Calculated properties

Q: What does rev-vdW-DF2//r²SCAN+rVV10 give for the etch step (*O)SiF3 + Cl(g) → *O• + SiClF3(g) (Cl• breaking the last Si-O back bond, from the Si side; once the site has reacted with 2 HF) on (101) surface of α-cristobalite SiO2 with 4.9 F/nm² (cell area 1.63 nm²) (remark: r2SCAN+rVV10 missed its lab check on barriers; semilocal DFT tends to lower or remove radicals' barriers)?
A: The activation barrier relative to the adsorbed state is 1.25 eV, the energy barrier of the back reaction from the adsorbed products is 0.17 eV and the overall activation energy with desorption included, taken as the largest climb from any state to a later one is 1.41 eV.

Task: estimate the r²SCAN ΔSCF result for an O atom (neighbours Ga at 1.80 Å (which has 4 O), Ga at 1.92 Å (4 O), In at 2.22 Å (6 O); 3.12 Å from the defect) at an O vacancy (charge 0; the missing O was bonded to 3 Ga; nearest metals Ga at 1.5 Å, Ga at 1.6 Å, Ga at 2.6 Å, In at 3.1 Å and Ga at 3.4 Å) in amorphous indium gallium oxide with an atomic In:Ga ratio of 1:2 (remark: not checked against measurements; a learned potential made the glass).
Answer: O 1s core-level shift (CLS) from the mean O binding energy in the pristine film -0.05 eV

Q: What does r²SCAN+rVV10 give for the reaction La-O + NH3 → La-NH2 + H-O of one molecule with one La-O bond in glassy La2Si2O7 (at one 2.36 Å La–O bond chosen for a low-energy transition state, attacked La bonded to 7 O, leaving O bonded to 3 La at 109° and 110° to that bond, before the molecule arrives) (remark: a learned potential made the glass)?
A: The atoms-in-molecules (AIM) charge on the La undergoing attack is 2.18 e and the Bader charge of the leaving oxygen is -1.33 e.

Task: estimate the r²SCAN ΔSCF on r²SCAN+rVV10 geometries result for a C atom (in C3H9Si; bonded to 3 H and Si; one of 3 alike) of the adsorbed product of the step O-H* + SiMe3(NMe2) → O-SiMe3* + HNMe2 on hydroxylated (001) surface of monoclinic ZrO2 with 7.5 bridging OH groups per nm² (surface coverage 0.93 nm⁻²) (remark: not checked against measurements; the product may have lower forms).
Answer: C 1s core-level shift (CLS) from the C site with 3 H and one Si as nearest neighbors in an isolated DMATMS molecule -0.75 eV, initial-state contribution to ΔEB(C 1s), referenced to the C site with one Si and 3 H neighbors in (CH3)3SiN(CH3)2(g) 0.26 eV and final-state component of the C 1s CLS vs C bonded to 3 H and Si in Me3SiNMe2(g) -1.01 eV

Q: What does rev-vdW-DF2 give for subsurface interstitial Cl under the Si-terminated hexagonal MoSi2(10-11) surface (1.4 chlorine atoms per nm², in the most stable of the sites lying up to 2.15 Å under the surface) (remark: metastable, as a structure with a displaced host atom lies over 1 eV lower)?
A: The height of the chlorine atom over the uppermost atoms of the pristine surface is -2.84 Å, the minimum Cl–Si interatomic distance is 2.17 Å, the minimum Cl–Mo interatomic distance is 2.29 Å and the q_Bader(Cl) is -0.98 e.

Q: What does optB88-vdW//rev-vdW-DF2 give for Ni(tmeda)Cl2 adsorbed on Al/Ni-terminated NiAl(110) precovered with 21.9 Ni per nm² (1.64 nm² cell, tmeda: tetramethylethylenediamine) (remark: the same calculation in rev-vdW-DF2 missed its lab check on clean surfaces; the program warned about an electronic state; an adsorbed state may be short-lived)?
A: The ΔE_ads (negative for stable adsorption) is -2.76 eV and the change in E_ads with respect to the pristine surface (positive = less strongly bound) is -1.00 eV.

Q: What does TASK give for N on O's site near the interface of amorphous Al2O3 on ZnO(11-20) (2.3 Å from interface 1 on the ZnO side) (remark: one site in one model; one charge is only metastable; the same calculation in HSE06 missed its lab check)?
A: The energy of the +3/+2 transition level relative to the valence-band edge of ZnO is -0.37 eV and the energy of the +1/0 transition level relative to the valence-band edge of ZnO is -0.31 eV.

Task: estimate the DD-PBE0 on r²SCAN+rVV10 geometries result for a superlattice of alternating (110) layers of perovskite SrTiO3 and SrHfO3 (alternating blocks of 3 and 1 cation layers, unstressed cell, SG P21) (remark: not checked against measurements).
Answer: theoretical bandgap energy 3.97 eV

Q: What does r²SCAN give for P-substituted ZnO (P63mc, Zn-site dopant fraction 2.78%, dopant concentration 1.2×10²¹ cm⁻³) (periodic array of neutral dopants, at the undoped r2SCAN lattice, site symmetry m) (remark: not checked against measurements; another form is close in energy, and other methods may prefer it)?
A: The Δ(EF − E_CBM) on switching on spin-orbit coupling for the pristine host in the rigid-band approximation (RBA) at the same n-type carrier density is 0.001 eV.

Q: What does HISS give for a near-interface oxygen vacancy in the Al2O3/In-terminated InAs(001) stack (3.2 Å into the amorphous Al2O3 from interface 2, the lower cation-terminated (001) face of InAs against Al2O3, at a site bonded to 3 Al) (remark: one site in one model; shallow levels aren't counted; includes a wider rearrangement of the stack; a nearby site is lower; a lower state of another sort isn't counted; a lower structure may be missing)?
A: The q (E_VBM ≤ EF ≤ E_CBM, InAs) is 2 e.

Q: What does ωB97M-V/SMD//B3LYP-D4 give for the aqueous cleavage of the Si-H bond of Si(OH)3-H by acid hydrolysis with H3O⁺ (3 further explicit waters, etchant at 1 mol/L, associative path) (remark: this method missed its lab check; a structure keeps a stray imaginary mode; probably too high, as the hydronium must stay beside the bond)?
A: The Gibbs free energy change from the separated reactants to the product complex at 25 °C is -41.0 kJ/mol.

Task: estimate the HISS result for interstitial N near the interface of SiO2 on Si3N4 (1.7 Å into the amorphous SiO2 from interface 1, bonded to 3 Si at charge +1, bonded to 2 Si at charge -3) (remark: one site in one model; includes a wider rearrangement of the stack; the defect moves or rebonds away from this site; not converged with the cell's size; the same calculation in HSE06 missed its lab check).
Answer: (+1/0) charge transition level above the VBM of amorphous Si3N4 0.22 eV

Q: What does ωB97M-V/SMD//B3LYP-D4 with no outer waters give for aqueous [RuI(H2O)5]⁺ (octahedral, singlet)?
A: The HOMO energy is -8.013 eV, the lowest virtual orbital energy εL (possibly a diffuse state) is 0.391 eV, the Gibbs energy of solvation in a continuum solvent is -350.0 kJ/mol and the electric dipole moment μ (centre-of-mass origin) is 14.49 D.

Q: What does RPBE//r²SCAN+rVV10 give for the ligand transfer F* + Hhfac → hfac* + HF, which hands hfac to a top Ga atom (originally bonded to 5 F) on GaF3(01-12) slab at its fivefold-coordinated site (cell area 2.01 nm²) (remark: r2SCAN+rVV10 missed its lab check on barriers; a lower path may exist)?
A: The activation barrier relative to the adsorbed state is 1.80 eV, the transition state energy with respect to the separated reactants is 1.74 eV and the energy barrier of the back reaction from the adsorbed products is 1.08 eV.

Task: estimate the HSE06 result for Au on Si's site next to Se on Si's site in diamond cubic Si (space group Fd-3m) (charge 0, spin 1/2, about Cs symmetry, nucleus: Si with 4 Si at 2.35 to 2.36 Å, 5.82 Å from the atom with the most spin, mean of 2 alike) (remark: sensitive to the k-mesh; the isotropic part lacks core polarization).
Answer: ²⁹Si principal hyperfine coupling constant (smallest in magnitude) -8.76 MHz, middle principal silicon-29 HFC value by magnitude -9.02 MHz and largest-magnitude principal value of the ²⁹Si hyperfine tensor -14.7 MHz

Task: estimate the r²SCAN+rVV10 result for antipolar orthorhombic (Pbca) Hf0.5Zr0.5O2 with S on 6.25% of the anion sites (fully relaxed Hf16Zr16O60S4 supercell, one special quasi-random structure) (remark: not checked against measurements).
Answer: energy relative to the polar orthorhombic Pca2_1 phase -15.5 meV per formula unit

Q: What does HSE06 ΔSCF on r²SCAN+rVV10 geometries give for an O atom (in a molecule with no bond to the surface; bonded to C; accepting an H bond from N) of intact adsorbed acetic acid on amorphous Si3N4 (NH2: 4.3 nm⁻², NH: 4.3 nm⁻²) (surface coverage 0.86 nm⁻²) (remark: its lab check passed, but had no case like this; one small patch, and a learned potential made the glass; the surface is metastable, as it has a lower form)?
A: The O 1s binding energy (referenced to the vacuum level of the adsorbate-free surface, calibrated to one measured line) is 535.91 eV.

Q: What does HSE06 on r²SCAN geometries give for an O atom (bonded to 3 In and 1 Zn; 2.86 Å from the defect) at an O vacancy holding one H (charge +1; as H on metal; the missing O was bonded to 2 In, 1 Ga and 1 Zn; nearest metals In at 2.0 Å, In at 2.1 Å, Ga at 2.7 Å, Zn at 2.9 Å and Zn at 3.0 Å) in amorphous In-Ga-Zn oxide (In:Ga:Zn = 3:2:1) (remark: such values missed their lab check; a learned potential made the glass; the sign means little, as η is near 1)?
A: The ¹⁷O quadrupole coupling constant (C_Q) is 3.27 MHz.

Task: estimate the r²SCAN with HSE06 band edges result for the Au_i defect in Al7BN8 (space group Cm, monoclinic) (ordered alloy) (remark: a lower state may be missing; spin-orbit coupling matters here, and is left out; less sure for a partly filled d or f shell; the host's gap may be too narrow).
Answer: (-/+) CTL above the VBM 3.77 eV and (-/+) CTL below the CBM 1.32 eV

Task: estimate the LAK on r²SCAN geometries result for an In atom (bonded to 6 O; 2.77 Å from the defect) at interstitial H (charge +1; as a hydroxyl; nearest metals Zn at 2.3 Å, Zn at 2.4 Å, Zn at 2.5 Å, Zn at 2.6 Å and In at 2.8 Å) in amorphous InGaZnO_x (In/Ga/Zn molar ratio 1/3/6) (remark: such values missed their lab check, which had only other elements; a learned potential made the glass; includes a lasting rearrangement of the glass).
Answer: indium-115 quadrupolar coupling C_Q 230 MHz

Task: estimate the rev-vdW-DF2 result for the band of the symmetric Ir-O stretch of O bonded to three Ir (one mode per cell) at the reacting site after the step RuO4 → RuO3* + O* on bare iridium (111) substrate (simulation cell of 1.0 nm²) (remark: such values missed their lab check in r2SCAN+rVV10; the product may have lower forms).
Answer: ν̃_harm 520 cm-1

Task: estimate the CCSD(T)//ωB97X-D3(BJ) result for the gas-phase ion-pair formation e⁻ + AsCl2(OtBu) → AsCl2⁻ + OtBu⁺ (rearranged) + e⁻ (remark: not checked against measurements; a ground state's spin is unsure).
Answer: 0 K thermochemical threshold energy 7.38 eV

Task: estimate the LAK on r²SCAN geometries result for an O atom (neighbours Zn at 1.88 Å (which has 3 O), Zn at 1.88 Å (3 O), Zn at 1.99 Å (3 O), In at 2.28 Å (5 O); 2.93 Å from the defect) at an O vacancy holding one H (charge +1; as H on metal; the missing O was bonded to 1 Ga and 2 Zn; nearest metals Ga at 1.9 Å, Zn at 1.9 Å, Zn at 2.5 Å, Ga at 3.3 Å and Zn at 3.4 Å) in amorphous In-Ga-Zn oxide (In:Ga:Zn = 1:1:2) (remark: such values missed their lab check; a learned potential made the glass).
Answer: ¹⁷O quadrupole coupling constant (C_Q) -1.88 MHz and ηQ 0.47

Task: estimate the r²SCAN on r²SCAN+rVV10 geometries result for an O atom (in HO2; bonded to O, and to Hf of the surface) of reacted O3 (split into HO2 (with H from the slab, on Hf) and H2NO (with NH2 from the slab, with no bond to the surface)) on amino-functionalized (001) facet of monoclinic-phase HfO2, carrying 3.8 NH2 bridges and 3.8 OH bridges per nm² (surface coverage 0.95 nm⁻²) (remark: the surface is metastable, as it has a lower form; other products may be lower).
Answer: Q_Bader of O (ground state) -0.48 e, QTAIM charge of O in the presence of the core hole, including the hole's charge -0.30 e and number of electrons gained by the adsorbate on core-hole formation from Bader analysis, which overestimates the charge transfer 0.36

Q: What does PBEsol give for a 3-atom Re cluster on monolayer 1T-PtSe2 (lowest form found, unreacted with the surface) (remark: the same calculation in r2SCAN+rVV10 missed its lab check; rests on an intact structure that is metastable against reacting with the surface)?
A: The energy released per atom when isolated adatoms aggregate into the cluster (positive if exothermic) is 1.88 eV, the ΔE for detaching one adatom to infinite separation on the surface is 3.69 eV, the E_f/atom, referenced to the bulk metal is 3.89 eV and the binding energy per atom relative to free atoms (positive = bound) is 4.90 eV.

Task: estimate the HSE06 on r²SCAN geometries result for a Zn atom (bonded to 4 O at 1.93 to 2.07 Å) in amorphous indium zinc oxide with an atomic In:Zn ratio of 1:5 (defect-free, melt-quenched sample 5) (remark: such values missed their lab check; a learned potential made the glass).
Answer: ⁶⁷Zn C_Q -20.4 MHz

Task: estimate the r²SCAN result for an O atom (bonded to 3 Ga; 3.02 Å from the defect) at an O vacancy holding one H (charge -1; as H on metal; the missing O was bonded to 3 Ga; nearest metals Ga at 1.5 Å, Ga at 2.1 Å, Ga at 2.4 Å, Ga at 3.7 Å and Ga at 3.8 Å) in amorphous InGaZnO_x (In/Ga/Zn molar ratio 1/4/1) (remark: such values missed their lab check; a learned potential made the glass; metals trap two of the electrons, and in HSE06 such forms are almost never as stable as charge +1).
Answer: ¹⁷O quadrupole coupling constant (C_Q) 5.97 MHz and ηQ 0.56

Q: What does r²SCAN give for bromine at the coincidence interface joining Cu(111) to bcc Ta(110) (0.78 nm² of interface per solute atom, supercell with 14:10 surface cells, rotation angle 10.2°, in-plane strains in Ta of 3.1% and -2.7%) (remark: this method missed its lab check; an idealized interface, with no sites tried inside the Ta; the conductor would break within itself first)?
A: The Δ(2γ_int) per solute atom in the Rice-Wang model, solute on the Ta fracture surface (negative = embrittling) is -4.69 eV and the change in work of separation per unit area (solute on the Ta fracture surface) is -0.97 J/m2.

Q: What does r²SCAN give for the Au_Al defect in α-Al2O3 (total magnetic moment 1 μB for q = -1 and 0 μB for q = -2) (remark: the carrier changes its orbital on the way; such barriers missed their lab check, and real ones can be far lower)?
A: The classical electron-capture energy barrier from the crossing of the configuration-coordinate curves, initial charge -1 is 0.74 eV, the Marcus barrier height for electron trapping at the defect with charge -1 is 0.78 eV and the Marcus barrier for hole capture in charge state -2 is 0.60 eV.

Task: estimate the optB86b-vdW on r²SCAN geometries result for the Ni_i defect in Ta4N3 (space group I4/mmm, tetragonal) (NaCl-derived structure with ordered structural vacancies) (remark: not checked against measurements).
Answer: solution energy of Ni relative to bulk Ni 2.17 eV

Task: estimate the rev-vdW-DF2 result for Al(CH3) on Al/Co-terminated CoAl(110) with 14.3 preadsorbed Al atoms/nm² (A = 0.91 nm²) (remark: this method missed its lab check on clean surfaces).
Answer: formation energy referenced to solid Al and gas-phase CH4 and H2 -0.13 eV and change in E_ads with respect to the pristine surface (positive = less strongly bound) 0.80 eV

Task: estimate the HSE06 result for the W_Cd defect in zincblende CdTe (energetically preferred configuration in each charge state) (remark: not checked against measurements).
Answer: minimum principal component of the elastic dipole tensor for q = 0 (positive = expansive) -4.1 eV, intermediate principal elastic dipole component, charge 0 (sign convention: positive = expansive) -0.4 eV and maximum eigenvalue of the elastic dipole tensor Pij for q = 0 (positive = expansive) -0.4 eV